First-principles data

[r²SCAN] Zn4CdMgS6 in R3, neutral vacant Cd site (Va_Cd), 48-atom supercell, elemental reference states: defect formation enthalpy ΔHf = 4.51 eV
[HSE06] IrInO4 in P2/c, (001) surface, 5.3 Å film (remark: doubtful): calculated VBM–CBM gap = 0.98 eV
[GW (G0W0@r2SCAN)] ScNaP2S6 in Fdd2: calculated largest gap near EF = 4.595 eV, calculated energy separation between the highest filled and lowest empty states = 4.595 eV
[r²SCAN] NbYN2 in P63/mmc, Ta-for-Nb substitution (Ta_Nb), 1 of 8 replaced: substitution energy E_sub = 0.03 eV